DFT results

c-silicon, Cd_Si defect, charge state -1, total spin 1/2, point group approx. Cs
functional: PBEsol on HSE06 geometries
remark: sensitive to the k-mesh
net spin magnetization summed over all Cd sites: 0.10 electrons
net spin magnetization summed over all Si sites: 0.90 electrons